First-principles data

Cr₂NiPt₅ in No. 139 | PET-OMat-S (machine-learned potential) | volume: 14.4 Å3/atom
Na₂PbHfSe₄ in No. 10 | DFT-HSE06 | theoretical band-gap energy: 1.01 eV
TiSi₄C₅ in No. 160 | DFT-PBEsol | formation energy: -0.19 eV/atom
HfSn₂ in No. 63, [001]–[010] shear strain: +1.5% | DFT-PBEsol | reflectance at 589 nm: 58.72 % | 589 nm refractive index: 4.065 | optical constant k at λ = 589 nm: 3.707 | 193 nm refractive index: 0.887 | optical constant k at λ = 193 nm: 2.823
Pb₄SnS₂Se₃ in No. 166 | BEEF-vdW | theoretical smallest direct gap: 0.318 eV
Fr₃KBr₄ in No. 65, +1.5% strain applied along the [010] axis | DFT-r2SCAN | theoretical band-gap energy: 4.32 eV
Co₂PtPd in No. 123, +0.5% strain applied along the [001] axis | DFT-r2SCAN | D(E) averaged from about 0.2 eV below to about 0.2 eV above EF: 0.778 states/eV per atom | spin polarization near the Fermi level: -62.95 % | largest single-site spin moment (m_max): 2.164 Bohr magnetons | orbital magnetic moment of the most magnetic element: 0.103 Bohr magnetons | uniaxial tensile stress (negative in compression): 1.030 GPa
Pd₂MnGa in No. 225, under 10 GPa | DFT-r2SCAN | volume: 13.8 Å3/atom
C₁₀H₁₀Fe in No. 14 | HSE06+D3(BJ) | volume: 9.0 Å3/atom
Au2Sn3Pb in P42/mcm | DFT-r2SCAN | energy relative to the ordered Pn3̄m structure: -9.738 meV per atom
ZrCrSe4 in P2/m | LDA (VWN) | net magnetic moment μ: 0.37 Bohr magnetons per atom
LiMgFeO₃ in No. 44, +1.5% axial strain along [001] at fixed cross-section | DFT-HSE06 | theoretical band-gap energy: 3.44 eV